Simulation summary

At the r2SCAN+rVV10 level, C₁₂H₁₃NO₃ (space group P2₁, no. 4) shows a number of electrons in occupied 2p states per N atom of 3.2 and a normalized first moment of the occupied N 2p projected density of states about the VBM of -4.52 eV. According to r2SCAN, FeW₄Ta₅ (space group P4/mmm, no. 123) has a number of electrons in occupied 5d states per Ta atom of 4.0, a tantalum 5d band centre (filled states only, Fermi level at zero) of -2.30 eV, a number of electrons in occupied 5d states per W atom of 5.0, a tungsten 5d band centre (filled states only, Fermi level at zero) of -2.13 eV, a number of electrons in occupied 3d states per Fe atom of 6.8 and an iron 3d band centre (filled states only, Fermi level at zero) of -2.10 eV. At the r2SCAN+rVV10 level, Au₆Cs₄S₅ (space group P31m, no. 157) shows a number of electrons in occupied 5p states per Cs atom of 6.0, a normalized first moment of the occupied Cs 5p projected density of states about the VBM of -8.06 eV, a number of electrons in occupied 5d states per Au atom of 9.6, a normalized first moment of the occupied Au 5d projected density of states about the VBM of -3.05 eV, a number of electrons in occupied 3p states per S atom of 4.9 and a normalized first moment of the occupied S 3p projected density of states about the VBM of -2.52 eV. At the r2SCAN level, Li₄NH (space group I4₁/a, no. 88) shows a number of electrons in occupied 2p states per N atom of 5.0, a normalized first moment of the occupied N 2p projected density of states about the VBM of -0.76 eV, a number of electrons in occupied 1s states per H atom of 1.5 and a normalized first moment of the occupied H 1s projected density of states about the VBM of -3.67 eV. At the r2SCAN level, BiGa₃In₂ (space group C2/m, no. 12) shows a number of electrons in occupied 5s states per In atom of 1.3, an indium 5s band centre (filled states only, Fermi level at zero) of -4.72 eV, a number of electrons in occupied 5p states per In atom of 1.6, a number of electrons in occupied 4s states per Ga atom of 1.1, a gallium 4s band centre (filled states only, Fermi level at zero) of -6.25 eV and a number of electrons in occupied 4p states per Ga atom of 2.0. According to r2SCAN, AgAu₂Sb (space group Pmc2₁, no. 26) has a number of electrons in occupied 5d states per Au atom of 9.7, a gold 5d band centre (filled states only, Fermi level at zero) of -4.65 eV, a number of electrons in occupied 4d states per Ag atom of 9.9, a silver 4d band centre (filled states only, Fermi level at zero) of -4.75 eV, a number of electrons in occupied 5s states per Sb atom of 1.9 and an antimony 5s band centre (filled states only, Fermi level at zero) of -9.47 eV. According to r2SCAN, V₄GaS₈ (space group F-43m, no. 216) has a number of electrons in occupied 4s states per Ga atom of 1.0, a gallium 4s band centre (filled states only, Fermi level at zero) of -8.91 eV, a number of electrons in occupied 4p states per Ga atom of 1.7, a number of electrons in occupied 3d states per V atom of 3.7, a vanadium 3d band centre (filled states only, Fermi level at zero) of -2.80 eV and a number of electrons in occupied 3p states per S atom of 4.5. According to r2SCAN, Sr₂LiGe₃ (space group Fmmm, no. 69) has a number of electrons in occupied 4s states per Ge atom of 1.5, a germanium 4s band centre (filled states only, Fermi level at zero) of -8.51 eV, a number of electrons in occupied 4p states per Ge atom of 3.5 and a germanium 4p band centre (filled states only, Fermi level at zero) of -2.40 eV.